DFT results

formula, system, functional, remark, result
a-InGaZnO (In:Ga:Zn = 10:1:1), "O atom (bonded to 3 In and 1 Zn; to 3 In without the defect; 2.09 Å from the defect) at an O vacancy holding two H (charge 0; as two H on metals; the missing O was bonded to 3 In and 1 Zn; nearest metals In at 2.1 Å, In at 2.2 Å, Zn at 2.3 Å, In at 3.1 Å and In at 3.2 Å)", DFT-r2SCAN, such values missed their lab check; a learned potential made the glass, nuclear quadrupole coupling constant C_Q of ¹⁷O 2.12 MHz; quadrupole asymmetry parameter η 0.77
a-InGaZnO (In:Ga:Zn = 3:1:1), "O atom (bonded to 1 In and 2 Ga; 3.20 Å from the defect) at an O vacancy holding two H (charge +2; as one H on metal and a hydroxyl; the missing O was bonded to 3 In and 1 Ga; nearest metals Ga at 1.7 Å, In at 2.3 Å, In at 2.6 Å, In at 2.9 Å and In at 3.3 Å)", LAK on r2SCAN geometries, such values missed their lab check; a learned potential made the glass, nuclear quadrupole coupling constant C_Q of ¹⁷O 4.59 MHz
reduced-density amorphous InGaZnO4 (ρ = 4.75 g cm⁻³), "O atom (bonded to 3 In; 3.97 Å from the defect) at an O vacancy holding two H (charge 0; as two H on metals; the missing O was bonded to 2 In, 1 Ga and 1 Zn; nearest metals Zn at 2.0 Å, Ga at 2.4 Å, In at 2.5 Å, In at 2.5 Å and Ga at 3.3 Å)", DFT-r2SCAN, such values missed their lab check; a learned potential made the glass, nuclear quadrupole coupling constant C_Q of ¹⁷O 2.88 MHz; quadrupole asymmetry parameter η 0.85
amorphous InZnO_x (In/Zn = 5/1), "O atom (bonded to 2 In and 2 Zn; 3.46 Å from the defect) at interstitial H (charge +1; as a hydroxyl; nearest metals In at 2.6 Å, In at 2.7 Å, In at 2.7 Å, In at 2.8 Å and In at 3.0 Å)", HSE06 on r2SCAN geometries, such values missed their lab check; a learned potential made the glass, nuclear quadrupole coupling constant C_Q of ¹⁷O -2.71 MHz
a-InGaZnO (In:Ga:Zn = 4:1:1), "O atom (bonded to 2 In, 1 Ga and 1 Zn; 2.58 Å from the defect) at interstitial H (charge -1; as H on metal; nearest metals Zn at 1.7 Å, In at 2.1 Å, Ga at 2.2 Å, In at 3.2 Å and In at 3.7 Å)", DFT-r2SCAN, such values missed their lab check; a learned potential made the glass; usually not the lowest form at this charge; includes a lasting rearrangement of the glass, nuclear quadrupole coupling constant C_Q of ¹⁷O -3.27 MHz; quadrupole asymmetry parameter η 0.34
amorphous GaZnO_x (Ga/Zn = 5/1), "O atom (bonded to 3 Ga; 3.26 Å from the defect) at an O vacancy holding one H (charge -1; as H on metal; the missing O was bonded to 3 Ga; nearest metals Ga at 1.6 Å, Ga at 1.8 Å, Ga at 2.1 Å, Ga at 3.4 Å and Ga at 3.4 Å)", LAK on r2SCAN geometries, "such values missed their lab check; a learned potential made the glass; metals trap two of the electrons, and in HSE06 such forms are almost never as stable as charge +1", nuclear quadrupole coupling constant C_Q of ¹⁷O 5.46 MHz
a-InGaZnO (In:Ga:Zn = 4:2:3), "O atom (bonded to 2 In and 2 Zn; 2.72 Å from the defect) at interstitial H (charge +1; as a hydroxyl; nearest metals Zn at 2.3 Å, Zn at 2.4 Å, Zn at 2.4 Å, In at 2.5 Å and Ga at 3.0 Å)", LAK on r2SCAN geometries, "such values missed their lab check; a learned potential made the glass; the sign means little, as η is near 1", nuclear quadrupole coupling constant C_Q of ¹⁷O -1.65 MHz
a-InGaZnO (In:Ga:Zn = 5:1:6), "O atom (bonded to 1 In and 3 Zn at 1.93 to 2.17 Å), defect-free, quenched sample 3", LAK on r2SCAN geometries, such values missed their lab check; a learned potential made the glass, nuclear quadrupole coupling constant C_Q of ¹⁷O -1.97 MHz
a-InGaZnO (In:Ga:Zn = 3:2:1), "O atom (bonded to 1 In and 2 Ga; 3.74 Å from the defect) at interstitial H (charge +1; as a hydroxyl; nearest metals Ga at 2.4 Å, Zn at 2.5 Å, Ga at 3.1 Å, In at 3.2 Å and Zn at 3.7 Å)", LAK on r2SCAN geometries, such values missed their lab check; a learned potential made the glass, nuclear quadrupole coupling constant C_Q of ¹⁷O 4.95 MHz
amorphous In-Ga-Zn oxide (In:Ga:Zn = 2:1:1), "O atom (bonded to 3 In and 1 Ga; 3.15 Å from the defect) at an O vacancy holding one H (charge +1; as H on metal; the missing O was bonded to 2 Ga and 1 Zn; nearest metals Ga at 1.9 Å, Zn at 1.9 Å, Ga at 2.4 Å, Ga at 2.4 Å and Ga at 3.4 Å)", HSE06 on r2SCAN geometries, such values missed their lab check; a learned potential made the glass, nuclear quadrupole coupling constant C_Q of ¹⁷O -2.24 MHz
amorphous GaZnO_x (Ga/Zn = 1/5), "O atom (bonded to 4 Zn; 3.12 Å from the defect) at interstitial H (charge +1; as a hydroxyl; nearest metals Zn at 2.4 Å, Zn at 2.5 Å, Zn at 2.5 Å, Zn at 2.6 Å and Zn at 2.6 Å)", HSE06 on r2SCAN geometries, such values missed their lab check; a learned potential made the glass, nuclear quadrupole coupling constant C_Q of ¹⁷O -0.38 MHz
non-crystalline In2O3, "O atom (bonded to 4 In; 3.05 Å from the defect) at an O vacancy holding two H (charge 0; as two H on metals; the missing O was bonded to 4 In; nearest metals In at 2.0 Å, In at 2.2 Å, In at 2.3 Å, In at 2.6 Å and In at 3.7 Å)", LAK on r2SCAN geometries, such values missed their lab check; a learned potential made the glass, nuclear quadrupole coupling constant C_Q of ¹⁷O -2.07 MHz
a-InGaZnO (In:Ga:Zn = 1:3:6), "O atom (bonded to 2 In, 1 Ga and 1 Zn at 1.87 to 2.50 Å), defect-free, quenched sample 4", DFT-r2SCAN, such values missed their lab check; a learned potential made the glass, nuclear quadrupole coupling constant C_Q of ¹⁷O -3.53 MHz; quadrupole asymmetry parameter η 0.45
amorphous InGaO_x (In/Ga = 1/2), "O atom (bonded to 1 In and 3 Ga; 3.66 Å from the defect) at interstitial H (charge +1; as a hydroxyl; nearest metals Ga at 2.5 Å, Ga at 2.6 Å, In at 2.7 Å, Ga at 2.7 Å and In at 2.9 Å)", HSE06 on r2SCAN geometries, such values missed their lab check; a learned potential made the glass; includes a lasting rearrangement of the glass, nuclear quadrupole coupling constant C_Q of ¹⁷O 4.18 MHz
amorphous InZnO_x (In/Zn = 1/1), "O atom (bonded to 3 In and 1 Zn; 2.60 Å from the defect) at an O vacancy holding one H (charge +1; as H on metal; the missing O was bonded to 4 In; nearest metals In at 2.1 Å, In at 2.2 Å, In at 2.2 Å, In at 2.4 Å and Zn at 3.5 Å)", LAK on r2SCAN geometries, such values missed their lab check; a learned potential made the glass, nuclear quadrupole coupling constant C_Q of ¹⁷O 1.55 MHz
a-InGaZnO (In:Ga:Zn = 2:2:1), "O atom (bonded to 2 In and 1 Ga at 1.88 to 2.23 Å), defect-free, quenched sample 1", LAK on r2SCAN geometries, "such values missed their lab check; a learned potential made the glass; the sign means little, as η is near 1", nuclear quadrupole coupling constant C_Q of ¹⁷O -4.02 MHz
a-InGaZnO (In:Ga:Zn = 1:2:1), "O atom (bonded to 2 In and 2 Zn; 3.03 Å from the defect) at an O vacancy holding one H (charge -1; as H on metal; the missing O was bonded to 3 In and 1 Ga; nearest metals Ga at 2.3 Å, In at 2.3 Å, In at 2.4 Å, In at 2.5 Å and Zn at 3.1 Å)", DFT-r2SCAN, "such values missed their lab check; a learned potential made the glass; it may ionize in a larger cell; metals trap two of the electrons, and in HSE06 such forms are almost never as stable as charge +1; includes a lasting rearrangement of the glass", nuclear quadrupole coupling constant C_Q of ¹⁷O 2.10 MHz; quadrupole asymmetry parameter η 0.54
amorphous Ga-Zn oxide (Ga:Zn = 2:1), "O atom (bonded to 3 Zn at 1.81 to 1.91 Å), defect-free, quenched sample 2", LAK on r2SCAN geometries, such values missed their lab check; a learned potential made the glass, nuclear quadrupole coupling constant C_Q of ¹⁷O 4.85 MHz
amorphous In-Ga-Zn oxide (In:Ga:Zn = 1:1:2), "O atom (bonded to 1 In, 1 Ga and 2 Zn; 3.21 Å from the defect) at an O vacancy holding two H (charge 0; as two H on metals; the missing O was bonded to 1 In, 1 Ga and 2 Zn; nearest metals In at 1.9 Å, Zn at 2.4 Å, Zn at 2.4 Å, Ga at 2.7 Å and Zn at 3.4 Å)", DFT-r2SCAN, such values missed their lab check; a learned potential made the glass; includes a lasting rearrangement of the glass, nuclear quadrupole coupling constant C_Q of ¹⁷O 3.05 MHz; quadrupole asymmetry parameter η 0.69
amorphous In-Ga-Zn oxide (In:Ga:Zn = 2:1:3), "O atom (bonded to 1 In, 1 Ga and 2 Zn; to 1 In, 1 Ga and 1 Zn without the defect; 3.40 Å from the defect) at an O vacancy (charge 0; the missing O was bonded to 2 In, 1 Ga and 1 Zn; nearest metals Ga at 1.7 Å, In at 2.1 Å, In at 2.4 Å, Zn at 2.7 Å and Zn at 2.9 Å)", LAK on r2SCAN geometries, such values missed their lab check; a learned potential made the glass; it may ionize in a larger cell, nuclear quadrupole coupling constant C_Q of ¹⁷O 2.90 MHz
non-crystalline Ga2O3, "O atom (bonded to 3 Ga; 2.50 Å from the defect) at an O vacancy holding one H (charge -1; as H on metal; the missing O was bonded to 4 Ga; nearest metals Ga at 1.2 Å, Ga at 1.5 Å, Ga at 3.2 Å, Ga at 3.4 Å and Ga at 3.4 Å)", DFT-r2SCAN, "such values missed their lab check; a learned potential made the glass; metals trap two of the electrons, and in HSE06 such forms are almost never as stable as charge +1", nuclear quadrupole coupling constant C_Q of ¹⁷O 5.81 MHz; quadrupole asymmetry parameter η 0.38
a-InGaZnO (In:Ga:Zn = 3:1:2), "O atom (bonded to 3 In; to 3 In and 1 Ga without the defect; 2.21 Å from the defect) at an O vacancy (charge +2; the missing O was bonded to 4 In; nearest metals In at 2.0 Å, In at 2.3 Å, In at 2.4 Å, In at 2.4 Å and Ga at 3.3 Å)", DFT-r2SCAN, such values missed their lab check; a learned potential made the glass; includes a lasting rearrangement of the glass, nuclear quadrupole coupling constant C_Q of ¹⁷O 4.34 MHz; quadrupole asymmetry parameter η 0.39
amorphous In-Ga-Zn oxide (In:Ga:Zn = 1:3:2), "O atom (bonded to 1 Ga and 3 Zn; 2.77 Å from the defect) at an O vacancy holding two H (charge 0; as two H on metals; the missing O was bonded to 1 In, 1 Ga and 2 Zn; nearest metals Zn at 1.7 Å, Ga at 1.9 Å, Zn at 2.3 Å, In at 2.4 Å and Zn at 3.5 Å)", LAK on r2SCAN geometries, such values missed their lab check; a learned potential made the glass, nuclear quadrupole coupling constant C_Q of ¹⁷O 2.67 MHz
a-InGaZnO (In:Ga:Zn = 1:4:1), "O atom (bonded to 3 Ga at 1.80 to 2.05 Å), defect-free, quenched sample 2", LAK on r2SCAN geometries, such values missed their lab check; a learned potential made the glass, nuclear quadrupole coupling constant C_Q of ¹⁷O 4.66 MHz
amorphous In-Zn oxide (In:Zn = 1:3), "O atom (bonded to 4 Zn; 2.89 Å from the defect) at an O vacancy holding one H (charge +1; as H on metal; the missing O was bonded to 1 In and 3 Zn; nearest metals In at 1.9 Å, Zn at 2.0 Å, Zn at 2.0 Å, Zn at 2.3 Å and Zn at 3.4 Å)", HSE06 on r2SCAN geometries, such values missed their lab check; a learned potential made the glass; includes a lasting rearrangement of the glass, nuclear quadrupole coupling constant C_Q of ¹⁷O 2.53 MHz
a-InGaZnO (In:Ga:Zn = 2:1:2), "O atom (bonded to 1 In, 1 Ga and 2 Zn; 3.69 Å from the defect) at interstitial H (charge +1; as a hydroxyl; nearest metals In at 2.5 Å, In at 2.7 Å, In at 2.8 Å, Zn at 2.8 Å and In at 2.9 Å)", HSE06 on r2SCAN geometries, such values missed their lab check; a learned potential made the glass; includes a lasting rearrangement of the glass, nuclear quadrupole coupling constant C_Q of ¹⁷O -4.03 MHz
amorphous InGaO_x (In/Ga = 2/1), "O atom (bonded to 2 In and 1 Ga; 2.69 Å from the defect) at interstitial H (charge -1; as H on metal; nearest metals Ga at 1.5 Å, Ga at 2.6 Å, Ga at 2.9 Å, In at 2.9 Å and In at 3.3 Å)", DFT-r2SCAN, such values missed their lab check; a learned potential made the glass; usually not the lowest form at this charge; includes a lasting rearrangement of the glass, nuclear quadrupole coupling constant C_Q of ¹⁷O 5.78 MHz; quadrupole asymmetry parameter η 0.43
amorphous In-Ga oxide (In:Ga = 1:1), "O atom (bonded to 1 In and 2 Ga; 2.72 Å from the defect) at interstitial H (charge +1; as a hydroxyl; nearest metals Ga at 2.4 Å, In at 2.7 Å, Ga at 3.0 Å, Ga at 3.0 Å and In at 3.1 Å)", HSE06 on r2SCAN geometries, such values missed their lab check; a learned potential made the glass, nuclear quadrupole coupling constant C_Q of ¹⁷O 5.94 MHz
amorphous GaZnO_x (Ga/Zn = 1/1), "O atom (bonded to 3 Ga; 2.89 Å from the defect) at interstitial H (charge +1; as a hydroxyl; nearest metals Ga at 2.2 Å, Zn at 2.4 Å, Zn at 2.5 Å, Zn at 2.6 Å and Ga at 2.7 Å)", HSE06 on r2SCAN geometries, such values missed their lab check; a learned potential made the glass, nuclear quadrupole coupling constant C_Q of ¹⁷O 6.16 MHz